Task: estimate the DFT-PBEsol result for PtMnCu₂S₄ in Fmm2.
Answer: N(E) within ~0.4 eV of EF 0.571 states/eV per atom, spin polarisation near the Fermi level 17.53 % and largest on-site spin moment 1.961 Bohr magnetons

Q: What does DFT-HSE06 give for SnGeO₄ in P4̄2₁m?
A: The theoretical largest Eg near the Fermi energy is 2.842 eV and the theoretical gap between the highest occupied and lowest unoccupied levels is 2.842 eV.